Calculated properties

Task: estimate the r²SCAN result for Pt$_2$LaBa [R-3m].
Answer: absorption of a small sphere in water (400 to 700 nm) 13 μm²/μm³ and absorption of a small sphere in water (700 to 1350 nm) 8.3 μm²/μm³

Q: What does r²SCAN give for In$_2$Zn$_9$Ba$_3$ [Immm]?
A: The interband ε2 (0.5 eV) is 100, the interband ε2 (0.75 eV) is 67, the interband ε2 (1 eV) is 40, the interband ε2 (1.25 eV) is 34, the interband ε2 (1.5 eV) is 24 and the interband ε2 (2 eV) is 23.